Simulation summary

The Cr_Zr defect in baddeleyite (zirconia) (charge 0, spin 1, about C1 symmetry, nucleus: Cr with 6 O at 1.79 to 2.33 Å, part of the defect and with the most spin) was studied in PBEsol on HSE06 geometries (remark: not checked against measurements), where its eQV_zz/h at the ⁵³Cr nucleus equals 16.9 MHz.